Calculated properties

compound; symmetry; functional; result
RbCO₃; R3̄c; DFT (PBEsol); bulk modulus 15 GPa
Zn₂Cd₄SSe₅; P3m1; PBEsol+D3(BJ); theoretical smallest direct gap 0.716 eV